DFT results

| compound | system | theory | remark | result |
|---|---|---|---|---|
| non-crystalline Al2O3 with 7.2 surface OH groups per square nanometer | inhibitor layer of (dimethylamino)dimethyl(3,3,3-trifluoropropyl)silane (bound by SiMe2(C2H4CF3)(NMe2) + H* → SiC5H10F3* + C2H7N), 1.11 nm² cell | optB88-vdW//r2SCAN+rVV10 | r2SCAN+rVV10 missed its lab check on layers' densities and losses; one patch of a glass that a learned potential made; the slab has a lower form | saturation coverage (until sites run out or further molecules gain over 0.5 eV less than the first) 2.7 molecules per nm² |
| bare TiN(100) surface | inhibitor layer of benzenethiol (bound by PhSH → C6H5S* + ½ H2), 1.78 nm² cell | r2SCAN+rVV10 | this method missed its lab check on layers' densities and losses | saturation coverage (until sites run out or further molecules gain over 1.1 eV less than the first) 2.8 molecules per nm² |
| bare (0001) face of ruthenium | inhibitor layer of isopropanol (bound by iPrOH → C3H7O* + ½ H2), 1.57 nm² cell | rev-vdW-DF2//r2SCAN+rVV10 | r2SCAN+rVV10 missed its lab check on layers' densities and losses | saturation coverage (until sites run out or further molecules gain over 0.8 eV less than the first) 3.8 molecules per nm² |
| bare Mo(110) | inhibitor layer of aniline (bound by aniline → C6H6N* + ½ H2), 1.54 nm² cell | RPBE//r2SCAN+rVV10 | r2SCAN+rVV10 missed its lab check on layers' densities and losses | saturation coverage (until sites run out or further molecules gain over 2.0 eV less than the first) 3.3 molecules per nm² |
| bare (110) face of tungsten | inhibitor layer of benzenethiol (bound by PhSH → C6H5* + S* + ½ H2), 1.48 nm² cell | rev-vdW-DF2//r2SCAN+rVV10 | r2SCAN+rVV10 missed its lab check on layers' densities and losses; the first product reacted further; this form may be reached only by further steps | saturation coverage (until sites run out or further molecules gain over 2.0 eV less than the first) 2.0 molecules per nm² |
| non-crystalline HfO2 with 6.7 surface OH groups per square nanometer | inhibitor layer of diethyl sulfide (bound by Et2S → Et2S*), 1.19 nm² cell | optB88-vdW//r2SCAN+rVV10 | r2SCAN+rVV10 missed its lab check on layers' densities and losses; one patch of a glass that a learned potential made; this layer may not form | saturation coverage (until sites run out or further molecules gain over 0.5 eV less than the first) 2.5 molecules per nm² |
| bare (111) face of copper | inhibitor layer of phenylphosphonic acid (bound by PhPO3H2 → PC6H6O3* + ½ H2), 1.48 nm² cell | r2SCAN+rVV10 | this method missed its lab check on layers' densities and losses | saturation coverage (until sites run out or further molecules gain over 1.2 eV less than the first) 4.7 molecules per nm² |
| non-crystalline TiO2 with 4.1 surface OH groups per square nanometer | inhibitor layer of acetic acid (bound by AcOH + OH* → C2H3O2* + H2O), 1.46 nm² cell | HSE06-D3(BJ)//r2SCAN+rVV10 | r2SCAN+rVV10 missed its lab check on layers' densities and losses; one patch of a glass that a learned potential made | saturation coverage (until sites run out or further molecules gain over 1.0 eV less than the first) 4.1 molecules per nm² |
| non-crystalline SiO2 with 4.1 surface OH groups per square nanometer | inhibitor layer of 1,3-dimethylimidazol-2-ylidene (bound by IMe + H* → C5H9N2*), 1.45 nm² cell | optB88-vdW//r2SCAN+rVV10 | r2SCAN+rVV10 missed its lab check on layers' densities and losses; one more molecule would fit; one patch of a glass that a learned potential made; the slab has a lower form | saturation coverage (until sites run out or further molecules gain over 0.6 eV less than the first) 0.7 molecules per nm² |
| clean (001) surface of C54-type TiSi2 | inhibitor layer of butanethiol (bound by BuSH → C4H9S* + H*), 1.57 nm² cell | r2SCAN+rVV10 | this method missed its lab check on layers' densities and losses; the slab has a lower form | saturation coverage (until sites run out or further molecules gain over 1.4 eV less than the first) 5.1 molecules per nm² |
| hydroxylated monoclinic ZrO2(-111), with 4.5 bridging OH per nm² | inhibitor layer of butanethiol (bound by BuSH + OH* → C4H9S* + H2O), 1.33 nm² cell | ωB97M-V//r2SCAN+rVV10 | r2SCAN+rVV10 missed its lab check on layers' densities and losses | saturation coverage (until sites run out or further molecules gain over 0.6 eV less than the first) 3.8 molecules per nm² |
| amorphous Si3N4 with 4.3×10¹⁴ cm⁻² NH2 and 4.3×10¹⁴ cm⁻² NH | inhibitor layer of hexafluoroacetylacetone (enol) (bound by Hhfac + NH2* → C5HO2F6* + NH3), 1.16 nm² cell | optB88-vdW//r2SCAN+rVV10 | r2SCAN+rVV10 missed its lab check on layers' densities and losses; one patch of a glass that a learned potential made; the slab has a lower form | saturation coverage (until sites run out or further molecules gain over 0.5 eV less than the first) 1.7 molecules per nm² |
| bare Pt(111) | inhibitor layer of butanal (bound by butanal → C4H7O* + ½ H2), 1.67 nm² cell | RPBE//r2SCAN+rVV10 | r2SCAN+rVV10 missed its lab check on layers' densities and losses | saturation coverage (until sites run out or further molecules gain over 0.9 eV less than the first) 4.2 molecules per nm² |
| a-Si2N2O surface with 1.7 NH2 nm⁻², 3.4 OH nm⁻² and 3.4 NH nm⁻² | inhibitor layer of butanethiol (bound by BuSH + NH2* → C4H9S* + NH3), 1.18 nm² cell | HSE06-D3(BJ)//r2SCAN+rVV10 | r2SCAN+rVV10 missed its lab check on layers' densities and losses; another form might fill its gaps; one patch of a glass that a learned potential made; the slab has a lower form; this layer may not form | saturation coverage (until sites run out or further molecules gain over 0.6 eV less than the first) 1.7 molecules per nm² |
| Si(100)-(2×1):H with one H per dimer atom | inhibitor layer of ethanol (bound by EtOH → C2H5O* + H*, opening a bond of the surface), 1.18 nm² cell | r2SCAN+rVV10 | this method missed its lab check on layers' densities and losses; this layer may not form | saturation coverage (until sites run out or further molecules gain over 0.5 eV less than the first) 3.4 molecules per nm² |